Calculated properties

When nitrogen substituting for oxygen (site 1 of 3) in Ta2O5 in C2/m (5% N) is calculated with r²SCAN, the lattice parameter along the a axis is 8.540 Å, the lattice parameter b is 6.738 Å, the lattice constant c is 5.766 Å, the mean dopant–neighbour distance over the 2 closest atoms is 1.993 Å and the lattice volume change on a per-atom basis is 3.107 %.
We ran AM05 on the (001) surface of PdBiSb in P-1 (6.3 Å film) and found that its density of states N(E) averaged over approximately EF ± 0.2 eV is 0.530 states/eV per atom.